With r²SCAN on r²SCAN+rVV10 geometries, we obtain for the adsorbed product of the step Ru(dmbd)(CO)3 → Ru(dmbd)(CO)2* + CO* (dmbd = 2,3-dimethylbutadiene) on Ru(0001), with a quarter layer of O in hcp hollows (2×2) (coverage 0.99 per nm²) (remark: the product may have lower forms) a work function Φ of the adsorbate/substrate system of 4.51 eV.
With r²SCAN on r²SCAN+rVV10 geometries, we obtain for intact adsorbed InMe3 on clean Mo(110) (adsorbed at an areal density of 0.89/nm²) (remark: partly dissociated, with a bond stretched by over 18%; at best metastable, as a reacted form is lower) a work function Φ of the adsorbate/substrate system of 4.43 eV.